First-principles data

r2SCAN ΔSCF on r2SCAN+rVV10 geometries run on bare β-Si3N4(10-10), surface N atom (bonded to 3 Si, and to Al of the adsorbate; 0.1 Å below the adsorbate-free surface's top heavy atom) beside reacted AlMe3 (split into CH3Al (on N) and 2 × CH3 (on Si)), coverage 0.76 per nm² (remark: its lab check passed, but had no case like this; other products may be lower) finished: E_B(N 1s) (adsorbate-free surface E_vac = 0, calibrated to one experimental line) = 404.18 eV, N 1s relative binding energy (substrate line set to zero) = 0.67 eV, N 1s XPS shift due to initial-state effects, measured from the substrate's own peak = 0.73 eV, N 1s XPS shift due to final-state effects, measured from the substrate's own peak = -0.06 eV
PBEsol ΔSCF on r2SCAN+rVV10 geometries run on hydroxylated m-HfO₂(1̄11) with terminal and bridging OH coverages of 2.3 and 2.3 nm⁻², N atom (bonded to 2 H and C, and to Hf of the surface; donating an H bond to O) of intact adsorbed MeNH2, adsorbate coverage of 0.76 per nm² (remark: its lab check passed, but had no case like this) finished: E_B(N 1s) (adsorbate-free surface E_vac = 0, calibrated to one experimental line) = 404.69 eV